DFT results

DFT-r2SCAN run on AlB4Mg2O(01-18) surface (P-3m1) finished: vacuum work function = 3.32 eV
Boltzmann equation in r2SCAN run on Zn2ZrMo4N8 (P2/c), temperature: 300 finished: mean phonon thermal conductivity at 300 K calculated with the r2SCAN functional = 10.5 W/(m·K), smallest principal value of the lattice thermal conductivity tensor at 300 K from the Boltzmann transport equation with r²SCAN = 4.72 W/(m·K), lattice thermal conductivity anisotropy ratio κ_max/κ_min at 300 K (BTE, r2SCAN) = 2.89, mean relative spectral width of the phonon modes at 300 K from Boltzmann transport theory at the r²SCAN level = 0.90 %, coherence fraction κ_C/(κ_P + κ_C) at 300 K from r2SCAN BTE calculations = 5.32 %
r2SCAN+rVV10 run on NiPd3Cu3H3 (nickel palladium copper hydride) (I4mm) finished: computed energy band gap = 0.00 eV
DFT-HSE06 run on B2MoO6 (C2) finished: net magnetization = 0.00 Bohr magnetons per atom
DFT-r2SCAN run on SiO2 (Cc), (001) surface (remark: may be polar) finished: surface energy σ = 1.43 J m⁻²; vs observed: SiO2 (amorphous): mean surface energy = 0.27 J/m² (surface enthalpy)
r2SCAN+rVV10 run on AsK2Te3Tl(100) surface (P2_13) finished: surface energy σ = 0.28 J m⁻²
r2SCAN+U run on Cr3O5 (chromium oxide) (P-1) finished: net magnetization = 0.00 Bohr magnetons per atom
DFT-r2SCAN run on Rb2W3Mo3Te3Se3 (P-6) finished: computed energy band gap = 0.25 eV
TASK run on Ca3AgHClF3 (Imm2) finished: computed direct–fundamental bandgap difference (TASK) = 0.78 eV
PBE0 run on CaAlNbO5 (calcium aluminum niobium oxide) (Cc) finished: net magnetization = 0.00 Bohr magnetons per atom
strained cells' stresses (r2SCAN+D4) run on CdSb2I2 (R-3m), temperature: 900, bands: hse06, carriers: electrons, doping: 19 finished: longitudinal elastic stiffness given to AMSET = 31 GPa
DFT-PBEsol run on KHg2F6 (potassium mercury fluoride) (R32) finished: volume = 18.2 Å3/atom